DFT results

Formula, Symmetry, Functional, Result
BaCuP, P213, DFT (r2SCAN), Cu quadrupolar coupling constant CQ (absolute value) 61.1 MHz; highest nuclear quadrupole resonance frequency of copper 30.6 MHz; principal EFG component Vzz at the P site -4.18 ×10²¹ V/m²; P-site field-gradient asymmetry parameter 0.00
C14H14Cu2I2N4, P-1, r2SCAN+rVV10 shifted to the HSE06 gap, n(0) 1.98; electronic dielectric constant 3.91; real part of the complex refractive index at 589 nm 2.13; birefringence Δn at long wavelengths 0.358; optical anisotropy Δn (589 nm) 0.488; direct optical absorption onset E_onset at 1 μm⁻¹ 2.48 eV
MnNi6Ga5, Cmmm, DFT (r2SCAN), Bader volume averaged over Mn sites 10.7 Å3; Bader volume averaged over Ni sites 12.2 Å3; Bader volume averaged over Ga sites 12.0 Å3
Ta3GeB2, P63/mmc, DFT (r2SCAN), ΔHf -0.62 eV/atom